Crystal  Symmetry  Case  Theory  Result
2H-WSe2  -  -3% [11-20] uniaxial strain  GFN1-xTB (tight binding)  ΔE vs. the undeformed cell 10.38 meV/atom; tension-positive uniaxial stress -6.165 GPa
fluorite-type BaF2  -  +1.6% equibiaxial strain in (110)  PBEsol  ΔE vs. the undeformed cell 2.953 meV/atom; ⟨σ_∥⟩ (tension positive) 1.517 GPa
Ta4Mo  R-3m, no. 166  +2.25% [11-20] uniaxial strain, lateral dimensions fixed  EAM (force field)  ΔE vs. the undeformed cell 8.386 meV/atom; tension-positive uniaxial stress 6.720 GPa
CdSiF6  R-3, no. 148  +2% equibiaxial strain in (10-10)  r2SCAN  ΔE vs. the undeformed cell 2.064 meV/atom; ⟨σ_∥⟩ (tension positive) 1.327 GPa
GeSn2  P3m1, no. 156  +4.5% [0001] uniaxial strain  GFN1-xTB (tight binding)  ΔE vs. the undeformed cell 11.11 meV/atom; tension-positive uniaxial stress 2.866 GPa
Nb5Fe  P4/mmm, no. 123  +0.8% equibiaxial strain in (001)  MACE-MPA-0 (machine-learned potential)  ΔE vs. the undeformed cell 1.930 meV/atom; ⟨σ_∥⟩ (tension positive) 2.246 GPa
Ca3MgO4  Cmmm, no. 65  +0.8% [001] uniaxial strain  r2SCAN  ΔE vs. the undeformed cell 0.493 meV/atom; tension-positive uniaxial stress 1.548 GPa
La3AuS6  P-1  -1.2% biaxial strain in the (001) plane  PBEsol  ΔE vs. the undeformed cell 2.173 meV/atom; ⟨σ_∥⟩ (tension positive) -1.173 GPa
BeCdSeTe  Pmm2, no. 25  +1% equibiaxial strain in (100)  PET-MAD-S 1.6 (machine-learned potential)  ΔE vs. the undeformed cell 1.691 meV/atom; ⟨σ_∥⟩ (tension positive) 1.075 GPa
Al5N2P3  R3m  -0.8% uniaxial strain along [11-20]  r2SCAN  ΔE vs. the undeformed cell 0.493 meV/atom; tension-positive uniaxial stress -1.232 GPa
KCaBiI6  P312, no. 149  +1.6% equibiaxial strain in (0001)  MACE-MPA-0 (machine-learned potential)  ΔE vs. the undeformed cell 1.579 meV/atom; ⟨σ_∥⟩ (tension positive) 0.319 GPa
TaMnIrAl  F-43m  +1.5% uniaxial strain along [111], other dimensions held  optPBE-vdW  ΔE vs. the undeformed cell 3.705 meV/atom; tension-positive uniaxial stress 5.527 GPa
Mg2AgGaTe4  I-42m, no. 121  +1.5% [001] uniaxial strain  r2SCAN+SOC  ΔE vs. the undeformed cell 0.577 meV/atom; tension-positive uniaxial stress 0.392 GPa
PbSe2  I4/mcm, no. 140  -0.75% [100] uniaxial strain  PBEsol  ΔE vs. the undeformed cell 0.163 meV/atom; tension-positive uniaxial stress -0.265 GPa
KInS  P21/m  +3% biaxial strain in the (001) plane, other dimensions held  r2SCAN  ΔE vs. the undeformed cell 5.441 meV/atom; ⟨σ_∥⟩ (tension positive) 0.901 GPa
ZnCd3SSe2Te  Cm  +1% uniaxial strain along [010]  PBEsol  ΔE vs. the undeformed cell 0.405 meV/atom; tension-positive uniaxial stress 0.480 GPa
V2MoO8  Cmm2, no. 35  -2% [001] uniaxial strain  CHGNet 0.3.0 (machine-learned potential)  ΔE vs. the undeformed cell 0.987 meV/atom; tension-positive uniaxial stress -1.175 GPa
SnSi2  I4_1/amd, no. 141  -0.8% equibiaxial strain in (110)  AM05  ΔE vs. the undeformed cell 1.180 meV/atom; ⟨σ_∥⟩ (tension positive) -0.973 GPa
ScGaAl2N4  R3m, no. 160  biaxially strained by +2.25% in the (0001) plane, cell otherwise fixed  SOGGA  ΔE vs. the undeformed cell 14.89 meV/atom; ⟨σ_∥⟩ (tension positive) 8.942 GPa
PtN2  Pa-3, no. 205  biaxially strained by +2.4% in the (001) plane, cell otherwise fixed  PET-MAD-S 1.6 (machine-learned potential)  ΔE vs. the undeformed cell 23.78 meV/atom; ⟨σ_∥⟩ (tension positive) 16.06 GPa
alpha-quartz SiO2  -  +1% equibiaxial strain in (0001)  non-SCC DFTB (tight binding)  ΔE vs. the undeformed cell 0.569 meV/atom; ⟨σ_∥⟩ (tension positive) 0.730 GPa
Mg2Zn3SSe4  R3m, no. 160  +0.8% equibiaxial strain in (10-10)  PBEsol  ΔE vs. the undeformed cell 0.904 meV/atom; ⟨σ_∥⟩ (tension positive) 0.780 GPa
ordered Mg0.5Cd0.5S  P-4m2, no. 115  biaxially strained by -3.6% in the (001) plane, cell otherwise fixed  PBEsol+D3(BJ)  ΔE vs. the undeformed cell 27.16 meV/atom; ⟨σ_∥⟩ (tension positive) -5.625 GPa
MgZnCd2Te4  Cm, no. 8  +1.5% equibiaxial strain in (010)  LDA  ΔE vs. the undeformed cell 3.368 meV/atom; ⟨σ_∥⟩ (tension positive) 1.147 GPa